{"compound": "strontium lanthanum telluride (Sr4LaTe5)", "space_group": "#139", "method": "r2SCAN+rVV10", "min. plasma freq. over all directions [eV]": 0.68, "maximum plasma frequency over all directions [eV]": 2.45, "ωp,a [eV]": 2.45, "unscreened plasma frequency along b [eV]": 2.45, "ωp (E ∥ c) [eV]": 0.68, "rms group velocity of electrons at the Fermi energy [10⁵ m/s]": 5.24}